Calculated properties

crystal, symmetry, case, method, remark, result
bare m-HfO2(-111) surface, -, "N atom (bonded to H and 2 C, and to Hf of the surface) of intact adsorbed HNMe2, coverage 0.76 per nm²", r2SCAN on r2SCAN+rVV10 geometries, -, "Bader charge of N (ground state) -1.25 e; Bader charge of N (with the core hole, counting its charge) -1.24 e; adsorbate's gain of Bader electrons with the core hole (which overstates the charge transfer) 0.17"
slab of Si(100)-(2×1) with each dimer atom capped by one H and HCl subsequently added at an areal density of 3.4 nm⁻², -, "recoil ejection of H from the surface, kick along the outward normal to the H atom, which has 1 H-Si bond to the surface and lies 2.10 Å below the highest atom, 1.18 nm² cell at 0 K", RPBE on r2SCAN geometries, the same calculation in r2SCAN missed its lab check on differences between elements' cohesive energies, frozen-atom removal energy (to take neutral H far away with every atom frozen) 3.32 eV
reaction Ir(C2H4)2(Cp)* → Ir(cyclo[CCHCHCHCH])(C2H4)2* + H* on Ir(211) precovered with 7.7 O per nm², -, 1.82 nm² cell, rev-vdW-DF2, this method missed its lab check on clean surfaces' barriers; it binds differently on the clean surface, "energy of the transition state less that on the clean surface, both relative to the gas 2.69 eV"
self-trapped holes (a peroxide at charge +2) in amorphous InGaZnO4 (cooled at 3 K/ps), -, "on atoms within a few Å of an O site at the top of the valence band, originally bonded to Ga at 1.86 Å, Zn at 2.01 Å, Ga at 2.08 Å, Zn at 2.16 Å", HSE06, "a learned potential made the glass; not checked against measurements, and a related check on crystals missed; a single hole may be bound too weakly; one site in one model; includes a lasting rearrangement of the glass", effective correlation energy U -0.70 eV
a-Ga-Zn-O (cation ratio Ga:Zn = 1:2), -, "Zn atom (neighbours O at 1.90, 1.96 and 2.00 Å; H at 1.67 Å; nearest metal Zn at 3.01 Å; 1.67 Å from the defect) at interstitial H (charge -1; as H on metal; nearest metals Zn at 1.7 Å, Zn at 1.8 Å, Zn at 2.7 Å, Zn at 3.0 Å and Zn at 3.3 Å)", r2SCAN, such values missed their lab check; a learned potential made the glass; usually not the lowest form at this charge; includes a lasting rearrangement of the glass, quadrupole coupling C_Q of ⁶⁷Zn -10.5 MHz; field-gradient asymmetry η 0.81
alpha-quartz GeO2, -, "B(Ge) defect, net spin 2 μB at charge +1 and 1 μB at charge 0, in a metastable form at charge +1", HSE06, the same atoms are lower as another defect, transition level above valence band (+1/0) 0.31 eV; transition level below conduction band (+1/0) 5.27 eV
"SiO2(101) (α-cristobalite, single SiOH: 4.9 nm⁻²)", -, "O atom (in C3H8O3V; bonded to V; accepting an H bond from O) of the adsorbed product of the step O-VO(OiPr)2* + H2O → O-VO(OH)(OiPr)* + iPrOH (earlier: VO(OiPr)3 binds at O-H and loses OiPr as iPrOH), coverage 0.61 per nm²", r2SCAN ΔSCF on r2SCAN+rVV10 geometries, "its lab check passed, but had no case like this; the product may have lower forms", "core-level O 1s binding energy (from the vacuum level of the adsorbate-free surface, calibrated to one measured line) 536.94 eV; core-level O 1s binding-energy shift (relative to the substrate's own line) -1.04 eV; initial-state part of the O 1s shift (relative to the substrate's own line) 0.31 eV; final-state (screening) part of the O 1s shift (relative to the substrate's own line) -1.35 eV"
4H-SiC, -, "Au(i) defect, 4H polytype, charge 0, spin 1/2, about C1 symmetry, nucleus: C with 3 Si at 1.81 to 1.90 Å and 1 Au at 2.01 Å, 2.43 Å from the atom with the most spin", PBEsol on HSE06 geometries, this charge is never the stable one, isotropic ¹³C hyperfine coupling a 17.9 MHz; axial ¹³C hyperfine coupling b (A∥ = a + 2b) 6.98 MHz; net spin on the atom (in its Voronoi cell) 0.070 electrons
aqueous [NbO(H2PO4)2(OH)(H2O)2], -, "octahedral, singlet, ligand bound by 2 phosphoryl O, protonated at phosphoryl O ×4; ligand, in any protonation state: phosphate", ωB97M-V/SMD//B3LYP-D4 with 12 explicit outer waters, -, total intrinsic atomic orbital charge on the outer waters 0.40 e
wurtzite GaN, P63mc, "interstitial B, charge +1", r2SCAN, -, on-site force constant of B (softest direction) 3.9 eV/Å²; on-site force constant of B (intermediate direction) 3.9 eV/Å²; on-site force constant of B (stiffest direction) 85.5 eV/Å²
the second transition state in the aqueous cleavage of the Si-N bond of Si(OSiH3)2(NH2)-NHSiH3 (a cluster model of silicon oxynitride) by two HF, -, "3 further explicit waters, etchant at 1 mol/L, its parts already together, associative path; at this point: 2 H transfers", ωB97M-V/SMD//B3LYP-D4, -, Si-N Wiberg bond order (bond to the leaving group) 0.64; intrinsic atomic orbital charge on the central Si 1.86 e; intrinsic atomic orbital charge on the leaving N -1.09 e
isolated H atom on unsupported monolayer WSe2 (1H phase) with one upper-surface Se vacancy, -, where it lands from below, r2SCAN+rVV10, -, size of the largest atomic moment that opposes the main one (in its PAW sphere) 0.10 μB; size of the largest atomic moment (in its PAW sphere) 0.44 μB
a-In-Ga-O (cation ratio In:Ga = 3:1), -, "O atom (bonded to 2 In and 1 Ga; 3.22 Å from the defect) at an O vacancy holding one H (charge -1; as H on metal; the missing O was bonded to 3 In and 1 Ga; nearest metals In at 2.1 Å, In at 2.2 Å, Ga at 2.5 Å, In at 2.7 Å and In at 3.6 Å)", HSE06 on r2SCAN geometries, "such values missed their lab check; a learned potential made the glass; it may ionize in a larger cell; metals trap two of the electrons, and in HSE06 such forms are almost never as stable as charge +1", quadrupole coupling C_Q of ¹⁷O 5.39 MHz
a-In-Zn-O (cation ratio In:Zn = 1:5), -, "In atom (with a share of the trapped electrons; neighbours O at 2.13, 2.22, 2.29 and 2.34 Å; nearest metal Zn at 2.55 Å; 1.93 Å from the defect) at an O vacancy with one H 4.0 Å away (charge -1; as H on metal; the missing O was bonded to 4 Zn; the metals nearest to the vacant site are In at 1.9 Å, Zn at 2.0 Å, Zn at 2.0 Å, Zn at 2.0 Å and In at 3.2 Å)", r2SCAN ΔSCF, "not checked against measurements; a learned potential made the glass; it may ionize in a larger cell; metals trap two of the electrons, and in HSE06 such forms are almost never as stable as charge +1; without the cell's charged background, about 0.2 eV higher per unit of positive charge", core-level In 3d binding-energy shift (relative to its element's mean in the defect-free film) -0.43 eV
amorphous In-Ga-Zn-O (In:Ga:Zn = 10:1:1), -, "O atom (bonded to 3 In and 1 Zn at 2.02 to 2.30 Å), defect-free, quenched sample 6", HSE06 on r2SCAN geometries, such values missed their lab check; a learned potential made the glass, quadrupole coupling C_Q of ¹⁷O 2.96 MHz
the reaction CH2NH2* → CH2NH* + H* on Al-terminated D023-ZrAl3(110), -, -, harmonic transition-state theory on r2SCAN+rVV10//rev-vdW-DF2, the same calculation in rev-vdW-DF2 missed its lab check on barriers, "log10 of the forward rate constant in s⁻¹ (200 °C) -1.3; log10 of the forward rate constant in s⁻¹ (300 °C) 1.2; log10 of the forward rate constant in s⁻¹ (400 °C) 3.0; log10 of the backward rate constant in s⁻¹ (300 °C, per site at unit coverages) 3.0"
"reaction SiF3-OTi(OH)3 + OH⁻ (aqueous Si–O cleavage, Ti silicate cluster model)", -, "3 further explicit waters, etchant at 1 mol/L, associative path", PBE0-D3(BJ)/SMD//B3LYP-D4, "this method missed its lab check; the metal has fewer neighbors than in many solids, so may react far more easily than its film; the metal may hold too few waters; forms with a further bridge, which can be much lower, were left out", "Gibbs energy barrier at 25 °C (largest rise from the reactants or any minimum reached first) 72.7 kJ/mol; log10 of the Eyring rate per bond in s⁻¹ (25 °C, 1 mol/L of etchant) 0.1"
"initially bare W(110), after adding 14.2 F per nm²", -, "one impact of a neutral 15 eV Ar atom, incident along the normal, on a line that passes 1.68 Å from F 1.6 Å above the top and 1.37 Å from F 1.3 Å above the top, slab at 0 K, depths below the host's highest atom, negative above it", r2SCAN molecular dynamics, "one trajectory, not a mean", gain in potential energy (at 71.4 fs) 7.80 eV; gain in potential energy (at 87 fs) 7.46 eV; gain in potential energy (at 101.1 fs) 6.74 eV; gain in potential energy (at 114.6 fs) 5.97 eV; gain in potential energy (at 127.9 fs) 6.14 eV; gain in potential energy (at 169.4 fs) 3.98 eV
pristine In0.5Ga0.5As(110), -, "surface As atom (bonded to Ga and In, and to N of the adsorbate; 1.2 Å above the adsorbate-free surface's top heavy atom) beside reacted NF3 (split into F2N (on As) and F (on Ga and In)), coverage 0.69 per nm²", HSE06 ΔSCF on r2SCAN+rVV10 geometries, "its lab check passed, but had no case like this; the alloy is an ordered stand-in; its calibration, in a metal, may not carry over; other products may be lower", "core-level As 3d5/2 binding energy (from the vacuum level of the adsorbate-free surface, calibrated to one measured line) 46.15 eV"
amorphous In-Ga-Zn oxide (In:Ga:Zn = 2:1:3), -, "O atom (bonded to 1 In and 2 Zn; 3.66 Å from the defect) at interstitial H (charge +1; as a hydroxyl; nearest metals Zn at 2.3 Å, Zn at 2.5 Å, Zn at 2.5 Å, Zn at 2.6 Å and Ga at 2.8 Å)", r2SCAN, such values missed their lab check; a learned potential made the glass, quadrupole coupling C_Q of ¹⁷O 5.40 MHz; field-gradient asymmetry η 0.48
zinc-blende GaAs, F-43m, "C on As's site next to Ga on As's site, in its lowest form at each charge", HSEsol, the spin is unsure, "relaxation volume (charge -1, Fermi level at the valence band top) -19.7 Å³; relaxation volume (charge -1, Fermi level at the conduction band bottom) -37.4 Å³; slope of the formation energy with tensile biaxial strain in the (001) plane (charge -1, Fermi level at the valence band top, minimum over orientations) 56 meV/%; slope of the formation energy with tensile biaxial strain in the (001) plane (charge -1, Fermi level at the valence band top, maximum over orientations) 132 meV/%; slope of the formation energy with tensile strain under uniaxial stress along [110] (charge -1, Fermi level at the valence band top, minimum over orientations) 26 meV/%; slope of the formation energy with tensile strain under uniaxial stress along [110] (charge -1, Fermi level at the valence band top, maximum over orientations) 104 meV/%"
In-site-doped In2O3 (Ia-3) with [Ta]/([Ta] + [In]) = 1.56% (4.8×10²⁰ cm⁻³), -, "periodic array of neutral dopants, site beside 6 O, at the undoped r2SCAN lattice, site symmetry 2, no spin-orbit coupling", r2SCAN, "the same calculation in HSE06 missed its lab check; another form is close in energy, and other methods may prefer it", calculated change in the band gap on doping (between the host-like band edges) 0.021 eV
bixbyite Y2O3, -, "O(i)–Ge(Y) center, charge +2, spin 1/2, on the Y site with 6 O at a mean 2.28 Å, about C1 symmetry, nucleus: Y with 6 O at 2.20 to 2.46 Å, 2.35 Å from the atom with the most spin", r2SCAN on HSE06 geometries, the isotropic part lacks core polarization, isotropic ⁸⁹Y hyperfine coupling a 5.11 MHz; axial ⁸⁹Y hyperfine coupling b (A∥ = a + 2b) 0.20 MHz
perovskite SrTiO3 with 1 Sr replaced by Na and 1 Ti by Ta in a supercell of 8 formula units, -, "one quasi-random cell, stress-free, space group Cm, pseudocubic axes a ≤ b ≤ c, single domain at 0 K and fixed strain", r2SCAN+rVV10 with PBEsol's Born charges and ε∞, "this method missed its lab check; a very soft mode makes the permittivity uncertain along one axis; the cell is polar, so this may be a frozen ferroelectric's response; omits the quantum motion that keeps real SrTiO3 non-polar", lowest principal static permittivity 87.2; middle principal static permittivity 130; highest principal static permittivity 162